(100)-oriented LiF surface, ligand transfer F* + PCl3 → Cl* + PFCl2, which hands Cl to a top Li atom (originally bonded to 5 F), 1.18 nm² cell | r2SCAN+rVV10 (remark: the product has a lower form) | length of the newly formed Cl-Li bond in the product: 2.31 Å